First-principles data

Calculations on an O atom (bonded to 1 In, 1 Ga and 1 Zn at 1.84 to 2.06 Å) in non-crystalline InGaZnO4 (defect-free, melt-quenched sample 3) with LAK on r2SCAN geometries (remark: such values missed their lab check; a learned potential made the glass) yield a quadrupole coupling C_Q of ¹⁷O of 4.67 MHz. Calculations on a 4-atom Mo cluster on α-cristobalite SiO2(101) with 4.9 F per nm² (lowest flat-lying form) with r2SCAN+rVV10 (remark: the flat form isn't level) yield a shortest Mo-Mo distance within the cluster of 2.17 Å, a shortest distance to a surface F atom of 2.19 Å, a net Bader charge on the cluster of 1.01 e, a net Hirshfeld spin moment on the cluster of 0.0 μB and an adhesion energy against the free cluster frozen in this shape (positive if bound) of 1.84 eV.